Q: What does PBEsol give for CaAuZn2Si (space group I4mm) (-3.6% uniaxial strain along [100])?
A: The average volume per atom is 18 Å3/atom.

Task: estimate the SOGGA11 result for orthorhombic Hg3 Te4 Zn1 (space group Amm2, #38) (pressurized to 4 GPa).
Answer: average volume per atom 33 Å3/atom

Task: estimate the SevenNet-l3i5 (machine-learned potential) result for triclinic C4 Hf1 Nb3 Ta4 (space group P1, #1).
Answer: average volume per atom 14 Å3/atom

Q: What does AM05 give for orthorhombic Cu1 Pd1 Zn2 (space group Pmmn, #59)?
A: The average volume per atom is 13 Å3/atom.

Task: estimate the optB86b-vdW result for Ti4GaSn (space group P-6m2) (-4.5% biaxial strain in the (11-20) plane).
Answer: average volume per atom 16 Å3/atom

Q: What does HISS give for rhombohedral Cu1 Ga1 O6 W2 (space group R3, #146) (biaxially strained by -0.8% in the (0001) plane)?
A: The average volume per atom is 10 Å3/atom.

Q: What does HSE06+D3 give for trigonal F2 O6 P2 Te1 (space group P-3, #147)?
A: The average volume per atom is 15 Å3/atom.

Task: estimate the MACE-MPA-0 (machine-learned potential) result for monoclinic Hg1 Mg3 O4 (space group C2/m, #12).
Answer: average volume per atom 11 Å3/atom

Q: What does PET-MAD-S 1.6 (machine-learned potential) give for monoclinic Na2 Ni1 O4 Zn1 (space group P2/m, #10) (under uniaxial strain of +2.4% in the [100] direction)?
A: The average volume per atom is 10 Å3/atom.

Q: What does r²SCAN give for trigonal Al1 As3 Ga2 (space group P3m1, #156)?
A: The average volume per atom is 23 Å3/atom.

Q: What does BEEF-vdW give for Sr2CuSn3 (space group Cm)?
A: The average volume per atom is 29 Å3/atom.

Q: What does HISS give for tetragonal Ca1 Pt2 Zr2 (space group I4/mmm, #139)?
A: The average volume per atom is 23 Å3/atom.

Task: estimate the HSE06 result for CaCu2Si (space group R-3m).
Answer: average volume per atom 18 Å3/atom

Q: What does rVV10 give for tetragonal Nb2 Si2 Zr1 (space group P4/mbm, #127)?
A: The average volume per atom is 17 Å3/atom.

Q: What does PBEsol give for hexagonal Ag1 Rb1 S1 (space group P63/mmc, #194)?
A: The average volume per atom is 26 Å3/atom.

Q: What does HSE12s give for orthorhombic Co1 Cu1 Ti2 (space group Imm2, #44) (remark: doubtful: it relaxed to a cell whose proportions differ from the given one's by over 8%)?
A: The average volume per atom is 14 Å3/atom.